DFT results

We ran r2SCAN ΔSCF on r2SCAN+rVV10 geometries on a C atom (bonded to O and 2 C; one of 2 alike) of intact adsorbed hexafluoroacetylacetone (enol) on fluorinated wurtzite ZnO(10$\bar{1}$0) (F coverage 11.9 nm⁻²) (adsorbate coverage of 0.75 per nm²) (remark: not checked against measurements; the surface is metastable, as it has a lower form; at best metastable, as a reacted form is lower; a bond of the surface opens; less sure, as electrons probably drifted into a level that the hole pulls down) and found that its core-level C 1s binding-energy shift (relative to C bonded to O and 2 C in gaseous Hhfac, a mean over 2 such atoms) is -0.02 eV and its final-state (screening) part of the C 1s shift (relative to C bonded to O and 2 C in gaseous Hhfac, a mean over 2 such atoms) is -1.39 eV. We ran r2SCAN ΔSCF on r2SCAN+rVV10 geometries on a C atom (in C9H17N2Zr; bonded to 3 H and N; one of 4 alike) of reacted ZrCp(NMe2)3 (split into C9H17N2Zr (on Mo and O) and C2H6N (on Mo)) on Mo(110), with half a layer of O in threefold hollows (2×1) (coverage 0.89 per nm²) (remark: not checked against measurements; other products may be lower) and found that its C 1s BE shift (adsorbate-free surface WF added, ref. C bonded to 3 H and N in ZrCp(NMe2)3 gas) is -0.53 eV and its initial-state part of the C 1s shift (relative to C bonded to 3 H and N in gaseous ZrCp(NMe2)3, after adding the adsorbate-free surface's work function) is 1.42 eV.